DFT results

intermediate of the gas-phase ligand exchange Rh(acac)(cod) + AlH3 → RhH(cod) + AlH2(acac), singlet, with both the old and the new bonds; acac: acetylacetonate, cod: 1,5-cyclooctadiene
functional: ωB97X-D3(BJ)
Rh-O distance (bond that the reaction breaks): 2.08 Å
Rh-O Mayer bond order (bond that the reaction breaks): 0.26
Al-H distance (bond that the reaction breaks): 1.78 Å
Al-H Mayer bond order (bond that the reaction breaks): 0.44
Rh-H distance (bond that the reaction forms): 1.65 Å
Rh-H Mayer bond order (bond that the reaction forms): 0.53

isolated neutral Ru–Xe diatomic system, lowest electronic state found, relative to the separate atoms
functional: scalar-relativistic LDA
remark: not checked against measurements
interaction energy (0.8 Å apart): 654.6 eV
interaction energy (0.9 Å apart): 414.5 eV
interaction energy (1 Å apart): 268.4 eV
interaction energy (1.1 Å apart): 173.9 eV
interaction energy (1.2 Å apart): 113.5 eV
interaction energy (1.3 Å apart): 74.00 eV

tetragonal (P42/nmc) Hf0.5Zr0.5O2 with Ca on 3.12% of the cation sites and compensating vacancies on 1.56% of the O sites, clamped to the polar phase's (001) plane at -3% biaxial strain, in its own lowest orientation, one quasi-random Zr16Hf15CaO63 cell
functional: HSE06 on r2SCAN+rVV10 geometries
remark: the same calculation in r2SCAN+rVV10 missed its lab check
energy relative to the polar Pca21 film: 1.6 meV per formula unit

InGaZnO4 (amorphous, low density, 5.53 g/cm³), 10 O atoms (those within 4 Å of the defect) at interstitial H (charge -1; as H on metal; nearest metals Zn at 1.6 Å, Zn at 1.7 Å, Zn at 2.9 Å, Zn at 3.1 Å and In at 3.3 Å)
functional: DFT (r2SCAN)
remark: not checked against measurements; a learned potential made the glass; usually not the lowest form at this charge; without the cell's charged background, about 0.2 eV higher per unit of positive charge
mean initial-state O 1s binding-energy shift (relative to the same atoms without the defect): -0.20 eV

β-Si3N4(0001) with 6.0 NH2 and 6.0 NH per nm², band of the scissor of NH2 bonded to Si (6 modes per cell) at the reacting site after the step N-MoF5* + NH3 → N-MoF4(NH2)* + HF (earlier: MoF6 binds at N-H and loses F as HF; one surface proton had also moved), 1.5 nm² cell
functional: DFT (PBEsol)
remark: not checked against measurements; the product may have lower forms; rough, from few k-points
infrared intensity (per cell, summed over both in-plane directions): 240 km/mol

GeH4 + AlCl3 → GeH3Cl + AlHCl2 (gas-phase ligand exchange)
functional: PBE0-D3(BJ)//ωB97X-D3(BJ)
remark: not checked against measurements; the saddle lies below the separated products
activation enthalpy at 298 K (from separated reactants, singlet path): 67.3 kJ/mol

Cu(111) (clean surface), Cl atom (bonded to 3 Cu of the surface) of the adsorbed product of the step MoOCl4 → MoOCl3* + Cl*, coverage 1.14 per nm²
functional: RPBE ΔSCF on r2SCAN+rVV10 geometries
remark: its lab check passed, but had no case like this; may be in another magnetic state; the product may have lower forms
core-level Cl 2p3/2 binding energy (from the Fermi level, calibrated to one measured line): 198.27 eV

amorphous mixed oxide of indium, gallium and zinc in the atomic proportions 1:3:2, O atom (bonded to 2 Ga and 1 Zn; 3.16 Å from the defect) at interstitial H (charge +1; as a hydroxyl; nearest metals Zn at 2.4 Å, In at 2.5 Å, In at 2.8 Å, Ga at 2.9 Å and Zn at 2.9 Å)
functional: DFT (r2SCAN)
remark: such values missed their lab check; a learned potential made the glass
quadrupole coupling C_Q of ¹⁷O: 4.48 MHz
field-gradient asymmetry η: 0.80

a-Al2O3 (7.2 OH/nm²), reaction Mo(CO)6 → Mo(CO)5* + CO at a full inhibitor layer of acetylacetone (enol) (bound by Hacac + OH* → C5H7O2* + H2O; 3.6 per nm²), 1.11 nm² cell, gas at 10 Pa
functional: transition-state theory on HSE06-D3(BJ)//r2SCAN+rVV10
remark: not checked against measurements; a surface atom is drawn up, over an unknown barrier; an unconfirmed saddle; one patch of a glass that a learned potential made; the slab has a lower form; with estimated vibrations
log10 of the net rate per site in s⁻¹, ignoring competing reactions (150 °C): -19.2
log10 of the net rate per site in s⁻¹, ignoring competing reactions (250 °C): -15.5
log10 of the net rate per site in s⁻¹, ignoring competing reactions (350 °C): -12.9

Ru(0001) with one fcc-bound H atom per top-layer Ru atom, N atom (in C8H25MoN4; bonded to 2 C and Mo; N-C 1.45 Å, N-Mo 1.97 Å; one of 2 alike) of reacted Mo(NMe2)4 (turned into C8H25MoN4 (with H from the slab, on Ru)), coverage 0.99 per nm²
functional: RPBE ΔSCF on r2SCAN+rVV10 geometries
remark: not checked against measurements; other products may be lower
core-level N 1s binding-energy shift (relative to N bonded to 2 C and Mo in gaseous Mo(NMe2)4, after adding the adsorbate-free surface's work function): 0.07 eV

Sb atom inserted into amorphous Al2O3, charge 0, mean over cells' lowest sites
functional: r2SCAN+rVV10 on r2SCAN geometries
remark: not checked against measurements; a learned potential made the glass
solution energy (against bulk Sb): 3.14 eV
solution energy (against a free Sb atom): 0.35 eV

an O vacancy in amorphous In-Zn oxide (In:Zn = 1:5), 150-atom sample no. 3, Fermi level at the conduction band minimum, against ½O2
functional: DFT (r2SCAN)
remark: a learned potential made the glass; not checked against measurements
formation energy at the most stable site (charge 0): 2.88 eV